Simulation summary

Cs₃Rb₃ZnHg₂Te₃ (Imm2, #44) was studied in r2SCAN+D3(BJ)-ATM (remark: doubtful: it includes the strain energy of another functional's geometry), where its formation energy per atom equals -0.8 eV/atom.